Computed values

Q: What does r2SCAN+rVV10 give for the band of the C-H stretch of CH bonded to two O (one mode per cell) at the reacting site after the step O-Ru(C5H5)* + HCOOH → O-Ru(O2CH)* + CpH (earlier: RuCp2 binds at O-H and loses Cp as CpH) on OH-terminated α-cristobalite SiO2(101) with 4.9 single Si-OH groups per nm² (lateral cell size 1.6 nm²) (remark: the product may have lower forms)?
A: The average length of the stretching bonds is 1.095 Å and the Cartesian interatomic force constant along the bond is 29.6 eV/Å².

Task: estimate the PBEsol result for the band of the antisymmetric Si-N stretch of NH bonded to two Si (one mode per cell) on amorphous Si3N4 with 4.3 F and 4.3 NH per nm² (lateral cell size 1.2 nm²) (remark: one small patch, and a learned potential made the glass).
Answer: average length of the stretching bonds 1.692 Å

Q: What does rev-vdW-DF2 give for the band of the antisymmetric N-C stretch of CH3 bonded to N (mixed with the rock of CH3 bonded to N; the higher in wavenumber of 2 such; 4 modes per cell) at the reacting site after the step Hf(NMe2)4 → Hf(NMe2)3* + NMe2* on bare (0001)-oriented Ru (lateral cell size 1.0 nm²) (remark: the product may have lower forms)?
A: The average length of the stretching bonds is 1.462 Å.

Task: estimate the r2SCAN+rVV10 result for the band of the symmetric C-H stretch of CH3 bonded to C (4 modes per cell) at the reacting site after the step Si-H* + Ir(acac)3 → Si-Ir(acac)2* + Hacac on Si(100)-(2×1), with one H on each dimer atom (1.2 nm² cell) (remark: the product may have lower forms).
Answer: average length of the stretching bonds 1.093 Å and Cartesian interatomic force constant along the bond 29.8 eV/Å²